{"compound": "α-cristobalite SiO2(101) with 4.9 single silanols per nm²", "system": "reaction O-HfCl(OH)2* + H2O → O-Hf(OH)3* + HCl (co-reactant's ligand exchange; following O-H* + HfCl4 → O-HfCl3* + HCl and then O-HfCl3* + H2O → O-HfCl2(OH)* + HCl and then O-HfCl2(OH)* + H2O → O-HfCl(OH)2* + HCl; the grafted Hf is bonded to one O and one OH of the surface), 1.63 nm² cell", "method": "transition-state theory on ωB97M-V//r2SCAN+rVV10", "remark": "r2SCAN+rVV10 missed its lab check on barriers; the products lie above the transition state; the saddle may be that of another motion", "log10 of the rate constant of crossing the barrier in s⁻¹ (from the adsorbed state, 300 °C)": 5.4, "log10 of the rate constant of crossing the barrier in s⁻¹ (from the adsorbed state, 400 °C)": 6.5}
{"compound": "otherwise bare Si(001)-(2×1)", "system": "reaction AlCl2* → AlCl* + Cl* (decomposition of an adsorbed fragment; the group's Cl moves to a surface Si atom that is two bonds from its site, and its Al atom bonds to a surface Si atom that is three or more bonds from its site) at the two atoms of one dimer (Si-AlCl2 and Si-Cl), lateral cell area of 2.36 nm²", "method": "transition-state theory on rev-vdW-DF2//r2SCAN+rVV10", "remark": "r2SCAN+rVV10 missed its lab check on barriers; the saddle may be that of another motion; the surface rearranged as it relaxed", "log10 of the rate constant of crossing the barrier in s⁻¹ (from an intermediate, 400 °C)": 10.5, "log10 of the rate constant of crossing the barrier in s⁻¹ (from an intermediate, 600 °C)": 11.0, "log10 of the rate constant of crossing the barrier in s⁻¹ (from an intermediate, 800 °C)": 11.4, "log10 of the rate constant of crossing the barrier in s⁻¹ (from an intermediate, 1000 °C)": 11.6}
{"compound": "Si(110) surface with all other surface sites capped by H", "system": "reaction CH3* + H* → CH4(g) (recombinative desorption) at two bonded surface atoms (Ge-CH3 and Ge-H), lateral cell area of 1.25 nm²", "method": "transition-state theory on HSE06-D3(BJ)//r2SCAN+rVV10 with a CCSD(T) cluster correction", "remark": "r2SCAN+rVV10 missed its lab check on barriers", "log10 of the rate constant of crossing the barrier in s⁻¹ (from the start of the path, 400 °C)": -7.4, "log10 of the rate constant of crossing the barrier in s⁻¹ (from the start of the path, 600 °C)": -2.5, "log10 of the rate constant of crossing the barrier in s⁻¹ (from the start of the path, 800 °C)": 0.6, "log10 of the rate constant of crossing the barrier in s⁻¹ (from the start of the path, 1000 °C)": 2.7}